[rev-vdW-DF2] At2Pb (space group P63mc): harmonic average of the effective mass of holes over crystal directions = 0.474 m0
[PBEsol+DMFT] C2CoNi (space group Pm): maximum dynamically screened moment of a d shell in the paramagnetic state = 0.369 μ_B, maximum equal-time d-shell moment = 1.471 μ_B, mass enhancement m*/m = 1.630